Computed values

Task: estimate the r2SCAN+rVV10 with PBEsol's Born charges and ε∞ result for perovskite SrTiO3 with 4 Ba for Sr in 8 formula units (one quasi-random cell, (110) film at 0% biaxial strain, space group Cc, pseudocubic axes a ≤ b, single domain at 0 K and fixed strain) (remark: this method missed its lab check; for one orientation of the dopants; seems to include a switch that may be irreversible; the cell is polar, so this may be a frozen ferroelectric's response; r2SCAN+rVV10 missed a lab check of how strain shifts anatase's soft mode; omits the quantum motion that keeps real SrTiO3 non-polar).
Answer: out-of-plane induced polarization at 1 MV/cm (softer sense) 52.96 μC/cm² and energy stored per unit volume at a through-thickness field of 1 MV/cm of the softer polarity 4.58 J/cm³